DFT results

Sr(SCN)2 in C2/c, holes / HSE06 + SOC / absolute Seebeck coefficient S(T = 600 K) at doping level N = 1e+18 cm⁻³: 737 μV/K / absolute Seebeck coefficient S(T = 600 K) at doping level N = 1e+19 cm⁻³: 539 μV/K / absolute Seebeck coefficient S(T = 600 K) at doping level N = 1e+20 cm⁻³: 342 μV/K / absolute Seebeck coefficient S(T = 600 K) at doping level N = 1e+21 cm⁻³: 151 μV/K